DFT results

scandium(III) selenide (C2/m) by DFT-LDA -> directionally averaged hole effective mass (harmonic mean) 0.577 m0, G<sub>Hill</sub> 31.18 GPa, isotropic Young's modulus in the Voigt–Reuss–Hill (VRH) scheme 80.27 GPa, ν<sub>H</sub> 0.287, longitudinal sound velocity v<sub>l</sub> (polycrystalline) 4.674 km/s
CaGaIrLa (Amm2) by PET-MAD-S 1.6 (machine-learned potential) -> bulk modulus B 55 GPa
BaSrLaRuO6 (R3) by PBEsol+SOC (remark: not the ground state) -> total magnetic moment per atom 0.30 μB/atom
half-Heusler LiMgSb (F-43m) by PBE0@PBE -> computed lowest direct bandgap 3.137 eV
Ba<sub>2</sub>GeSi<sub>3</sub>Sr<sub>2</sub>Zn<sub>4</sub> (I4mm) by r2SCAN+SOC (remark: doubtful) -> D(E) averaged from about 0.4 eV below to about 0.4 eV above E<sub>F</sub> 0.171 states/eV per atom
In<sub>3</sub>Rh<sub>2</sub> (P-3m1) by GGA-PBEsol (remark: without LO-TO splitting) -> highest Γ-point phonon frequency 200 1/cm
CLu<sub>3</sub> (Immm) by r2SCAN meta-GGA -> bulk modulus B 67 GPa
Hg<sub>5</sub>Pb<sub>3</sub>S<sub>6</sub>Se<sub>2</sub> (P3m1) by r2SCAN meta-GGA (remark: without LO-TO splitting) -> highest Γ-point phonon frequency 267 1/cm
As<sub>3</sub>Ba<sub>2</sub>BiFe<sub>2</sub>Rh<sub>2</sub> (C2) by r2SCAN meta-GGA -> D<sub>calc</sub> 7.753 g cm⁻³, average distance from each atom to its closest neighbor 2.605 Å, lattice parameter a 5.779 Å, unit-cell parameter b 13.14 Å, unit-cell parameter c 5.785 Å, lattice parameter β (conventional cell) 90.58 deg
orthorhombic copper germanium selenide, biaxially strained by +0.5% in the (001) plane by r2SCAN meta-GGA -> d<sub>max</sub> from Ge to its first coordination shell 2.508 Å, ε<sub>zz</sub> (z normal to the (001) plane) -0.626 %
Cs2KMoBr4F2 (I4/mmm) by r2SCAN meta-GGA -> computed energy gap 1.81 eV
Hg2GePbBi4 (I-4) by r2SCAN+SOC -> atomic volume 38.0 Å3/atom